{"compound": "SnCdTe2", "space_group": "R-3m", "system": "(11-20) surface, 8.6 Å film", "method": "DFT-PBE", "remark": "doubtful: it includes the strain energy of another functional's geometry", "surface energy [J/m²]": 0.1}
{"compound": "CaTa₂O₆", "space_group": "P4₂/mnm", "system": "(100) face, film thickness 7.4 Å", "method": "DFT-PBE", "surface energy [J/m²]": 0.7}
{"compound": "TiPdSi₂", "space_group": "Pmn2₁", "system": "(010) face, film thickness 11.8 Å", "method": "PW91", "surface energy [J/m²]": 0.8}
{"compound": "t-Te", "system": "(0001) face, film thickness 6.0 Å", "method": "PBE+D3(BJ)", "remark": "doubtful: it includes the strain energy of another functional's geometry", "surface energy [J/m²]": 0.5}
{"compound": "NbGa3", "space_group": "I4/mmm", "system": "(100) surface, 3.8 Å film", "method": "PET-OMAD-S (machine-learned potential)", "surface energy [J/m²]": 1.7}
{"compound": "theta-TaN", "space_group": "P-6m2", "system": "(11-20) face, film thickness 7.3 Å", "method": "DFT-r2SCAN", "remark": "doubtful: it includes the strain energy of another functional's geometry", "surface energy [J/m²]": 3.5}
{"compound": "Cd₂HgSTe₂", "space_group": "Imm2", "system": "(010) face, film thickness 8.9 Å", "method": "r2SCAN+rVV10", "remark": "doubtful: it includes the strain energy of another functional's geometry", "surface energy [J/m²]": 0.3}
{"compound": "AlB2-type TaB2", "space_group": "P6/mmm", "system": "(11-20) surface, 9.3 Å film", "method": "rSCAN", "remark": "doubtful: it includes the strain energy of another functional's geometry", "surface energy [J/m²]": 2.3}
{"compound": "A-type Y₂O₃", "system": "(0001) face, film thickness 11.8 Å", "method": "PET-OMAD-S (machine-learned potential)", "surface energy [J/m²]": 0.9, "experiment": "Y2O3 (cubic, Ia-3): mean surface energy 1.66 J/m² (surface enthalpy)"}
{"compound": "trirutile-type MgTa₂O₆", "system": "(001) face, film thickness 9.2 Å", "method": "DFT-PBE", "remark": "doubtful: it includes the strain energy of another functional's geometry", "surface energy [J/m²]": 1.9}
{"compound": "wurtzite InP", "system": "(10-10) face, film thickness 7.1 Å", "method": "DFT-PBE", "remark": "doubtful: it includes the strain energy of another functional's geometry", "surface energy [J/m²]": 0.5, "experiment": "InP (F-43m): surface energy 0.86 J/m² (single crystal, (110) face, indentation bend fracture)"}
{"compound": "Ni₂CuSn", "space_group": "Ama2", "system": "(100) face, film thickness 8.5 Å", "method": "r2SCAN+rVV10", "remark": "doubtful: it includes the strain energy of another functional's geometry", "surface energy [J/m²]": 1.6}
{"compound": "In₂Ga₂AlP₅", "space_group": "R3m", "system": "(11-20) face, film thickness 4.0 Å", "method": "PET-OMat-S+D3(BJ) (machine-learned potential)", "surface energy [J/m²]": 0.8}
{"compound": "MgCuZnO₃", "space_group": "P3m1", "system": "(11-20) face, film thickness 8.0 Å", "method": "DFT-PBEsol", "surface energy [J/m²]": 1.0}
{"compound": "FeB-type MnB", "space_group": "Pnma", "system": "(001) face, film thickness 8.1 Å", "method": "DFT-r2SCAN", "remark": "doubtful: it includes the strain energy of another functional's geometry", "surface energy [J/m²]": 3.5}
{"compound": "MgZnO₂", "space_group": "R3m", "system": "(11-20) face, film thickness 4.9 Å", "method": "rigid-ion Morse (force field)", "surface energy [J/m²]": 1.3}
{"compound": "HfMo₂Si₆", "space_group": "C222", "system": "(001) face, film thickness 6.5 Å", "method": "optB88-vdW", "remark": "doubtful: it includes the strain energy of another functional's geometry", "surface energy [J/m²]": 2.1}
{"compound": "Hf₂Pd", "space_group": "I4/mmm", "system": "(110) face, film thickness 11.5 Å", "method": "MACE-MPA-0 (machine-learned potential)", "surface energy [J/m²]": 1.6}
{"compound": "ZnO", "system": "(10-10) face, film thickness 5.6 Å", "method": "DFT (LDA)", "remark": "doubtful: it includes the strain energy of another functional's geometry", "surface energy [J/m²]": 1.2}
{"compound": "Sn₄Ge₃", "space_group": "C2/m", "system": "(001) face, film thickness 12.3 Å", "method": "DFT-PBEsol", "surface energy [J/m²]": 0.4}
{"compound": "CuBS₂", "space_group": "I-42d", "system": "(110) face, film thickness 7.0 Å", "method": "DFT-PBEsol", "surface energy [J/m²]": 0.4}
{"compound": "Ni₃In₂Sb₂", "space_group": "C2/m", "system": "(001) face, film thickness 10.3 Å", "method": "WC", "remark": "doubtful: it includes the strain energy of another functional's geometry", "surface energy [J/m²]": 1.2}
{"compound": "AuCuSn2", "space_group": "P-6m2", "system": "(11-20) surface, 10.6 Å film", "method": "PET-OMat-S (machine-learned potential)", "surface energy [J/m²]": 0.7}
{"compound": "Ni₃Sn₂Sb₂", "space_group": "C2/m", "system": "(001) face, film thickness 15.3 Å", "method": "DFT (LDA)", "surface energy [J/m²]": 0.9}